Simulation summary

(101) surface of α-cristobalite SiO2 with a single-silanol density of 4.9 nm⁻², Cl atom (in Cl3H2HfO3Sn; bonded to Hf; accepting an H bond from O; one of 3 alike) of the adsorbed product of the step Sn-O-H* + HfCl4 → Sn-O-HfCl3* + HCl (earlier: SnCl4 binds at O-H and loses Cl as HCl, then H2O replaces the grafted group's Cl with OH, releasing HCl (three times)), coverage = 0.61/nm2 by r2SCAN+rVV10 (remark: the product may have lower forms) => chlorine–hafnium bond length 2.39 angstrom, H···A hydrogen-bond length (accepted from O) 2.40 angstrom, vertical position with respect to the top non-H surface atom prior to adsorption 2.1 angstrom
amorphous InGaZnO4, Ga atom (bonded to 6 O; 3.79 Å from the defect) at interstitial H (charge +1; as a hydroxyl; nearest metals Zn at 2.3 Å, In at 2.5 Å, Zn at 2.6 Å, Ga at 2.6 Å and Zn at 2.8 Å) by HSE06 on r2SCAN geometries (remark: such values missed their lab check; a learned potential made the glass) => ⁷¹Ga C_Q 11.3 MHz
Ti3SiC2 in P63/mmc, Co on C's site by r2SCAN => q_Bader(Co) -1.16 e, atomic magnetic moment of cobalt 0.0 μ_B, relaxation volume 10.9 Å^3, closest Co-Ti contact 2.12 angstrom, closest Co-Si contact 2.55 angstrom
SiBr4* → SiBr3* + Br* on Mo(321) by RPBE//rev-vdW-DF2 (remark: it probably has a faster way to split; no saddle, as the path falls straight to the products; a reactant or product has no intact minimum) => peak energy of the proposed reaction pathway with respect to the gaseous reactant -1.12 eV